Computed values

TaFe [Pm-3m, cubic], niobium-for-tantalum substitution, 1 in 16
functional: r2SCAN meta-GGA
a-axis length: 3.063 Å
average distance from the impurity site to the 8 nearest atoms: 2.662 Å
ΔV/V (per-atom volumes): 0.111 %

Bi2TaNbO8 [P2, monoclinic]
functional: r2SCAN meta-GGA
a-axis length: 5.273 Å
b: 5.652 Å
c lattice constant: 5.392 Å
density ρ: 8.524 g/cm³
average nearest-neighbor distance: 2.004 Å
lattice angle β of the conventional cell: 96.39 deg

TiNbCo6 [P-6m2]
functional: DFT (PBEsol)
a-axis length: 5.063 Å
c lattice constant: 4.071 Å

Ba2TiSnO6 [Fm-3m, cubic], lead-for-barium substitution, 1 in 8
functional: r2SCAN meta-GGA
a-axis length: 8.110 Å
average distance from the impurity site to the 12 nearest atoms: 2.854 Å
ΔV/V (per-atom volumes): -0.510 %

MoPd2 [I4/mmm, tetragonal], copper-for-palladium substitution, 1 in 18
functional: r2SCAN meta-GGA
a-axis length: 2.732 Å
c lattice constant: 11.92 Å
average distance from the impurity site to the 12 nearest atoms: 2.753 Å
ΔV/V (per-atom volumes): -0.656 %

ScHfAg [Pnma, orthorhombic]
functional: r2SCAN meta-GGA
a-axis length: 6.391 Å
b: 3.191 Å
c lattice constant: 12.26 Å
density ρ: 8.804 g/cm³
average nearest-neighbor distance: 2.986 Å
minimum atomic pair distance r_min: 2.967 Å

NbS2F2 [P-1, triclinic]
functional: r2SCAN+D3(BJ)
a-axis length: 5.308 Å
b: 5.846 Å
c lattice constant: 6.725 Å

Y3CuGeSe7 [P63], Si substituting for Ge, 1 in 4
functional: HSE06 hybrid DFT
a-axis length: 10.29 Å
c lattice constant: 6.078 Å
average distance from the impurity site to the 4 nearest atoms: 2.277 Å
ΔV/V (per-atom volumes): -0.382 %

Cu2HgGeS3Se [Cm, monoclinic], tellurium-for-selenium substitution, 1 in 4
functional: r2SCAN meta-GGA
a-axis length: 7.935 Å
b: 7.913 Å
c lattice constant: 6.615 Å
average distance from the impurity site to the 4 nearest atoms: 2.605 Å
ΔV/V (per-atom volumes): 1.459 %

chalcopyrite CuBSe2 [I-42d, tetragonal], ruthenium-for-copper substitution, 1 in 8
functional: r2SCAN meta-GGA
a-axis length: 5.336 Å
c lattice constant: 9.542 Å
average distance from the impurity site to the 4 nearest atoms: 2.387 Å
ΔV/V (per-atom volumes): 0.401 %

Ni5InP [P4/mmm, tetragonal], silver-for-nickel substitution (12-fold site), 1 in 20
functional: r2SCAN meta-GGA
a-axis length: 3.681 Å
c lattice constant: 6.402 Å
average distance from the impurity site to the 12 nearest atoms: 2.688 Å
ΔV/V (per-atom volumes): 2.154 %

Sr2Ir4SnSb3 [C222, orthorhombic], cadmium-for-antimony substitution (5-fold site), 1 in 9
functional: r2SCAN meta-GGA
a-axis length: 6.374 Å
b: 6.409 Å
c lattice constant: 10.83 Å
average distance from the impurity site to the 5 nearest atoms: 2.780 Å
ΔV/V (per-atom volumes): 0.840 %